Calculations on Fe_Si in TiSi₂ (titanium silicide) (Fddd, no. 70) (lattice parameters ordered a < b < c) with DFT-PBEsol (remark: not checked against measurements) yield an E_f − E_f,min for Fe sites, Ti-rich limit bounded by zero native defect formation energy of 0.00 eV, an E_f − E_f,min for Fe sites, Si-rich limit bounded by zero native defect formation energy of 4.54 eV and a formation energy relative to the most stable Fe site, at the midpoint of the chemical potential range of 1.90 eV.
Calculations on Fe_Al in intermetallic RuAl (Pm3̄m, no. 221) with RPBE (remark: not checked against measurements) yield an E_f − E_f,min for Fe sites, Ru-rich limit bounded by zero native defect formation energy of 0.00 eV, an E_f − E_f,min for Fe sites, Al-rich limit bounded by zero native defect formation energy of 0.82 eV and a formation energy relative to the most stable Fe site, at the midpoint of the chemical potential range of 0.00 eV.
With DFT-PBEsol, we obtain for Fe_Al in intermetallic NiAl (Pm3̄m, no. 221) (remark: not checked against measurements) an E_f − E_f,min for Fe sites, Ni-rich limit bounded by zero native defect formation energy of 0.00 eV, an E_f − E_f,min for Fe sites, Al-rich limit bounded by zero native defect formation energy of 1.78 eV and a formation energy relative to the most stable Fe site, at the midpoint of the chemical potential range of 0.79 eV.
Calculations on Fe_Si in MoSi₂ (molybdenum silicide) (I4/mmm, no. 139) with DFT-PBEsol (remark: not checked against measurements) yield an E_f − E_f,min for Fe sites, Mo-rich limit bounded by zero native defect formation energy of 0.00 eV, an E_f − E_f,min for Fe sites, Si-rich limit bounded by zero native defect formation energy of 5.76 eV and a formation energy relative to the most stable Fe site, at the midpoint of the chemical potential range of 1.45 eV.